HSE06 gives a (001)-oriented BeH$_{4}$O$_{4}$P$_{2}$ surface [P4$_{1}$2$_{1}$2, No. 92] (H-terminated, with P beneath, from the bulk band edges) a CBM depth below vacuum of -0.3 eV.
HSE06 gives a (10$\bar{1}$)-oriented F$_{7}$SrTa surface [P2$_{1}$/m, No. 11] (F-terminated, with 2 F beneath, from the bulk band edges) a CBM depth below vacuum of 3.3 eV.
Measurements on OSn (P4/nmm) find an electron affinity of 3.8 eV (printed film about 4 nm thick, UPS). r2SCAN+rVV10 predicts that a (130)-oriented OSn surface [Pmn2$_{1}$, No. 31] (terminated by O (out of OSn), with Sn (out of OSn) and OSn beneath, from the bulk band edges) has a CBM depth below vacuum of 3.5 eV.
HSE06 predicts that a (10$\bar{1}$0)-oriented Bi$_{2}$O$_{9}$Si$_{3}$ surface [P6$_{3}$/m, No. 176] (terminated by 2 O, with Bi$_{2}$O$_{2}$, Si, O, Si, O and 2 O beneath, from the bulk band edges) has a CBM depth below vacuum of 3.3 eV.